## MnRhPdCu [Pma2]
r2SCAN with spin–orbit coupling results
MAE/V: 0.93 MJ/m³
E<sub>MAE</sub>: 0.32 meV per magnetic atom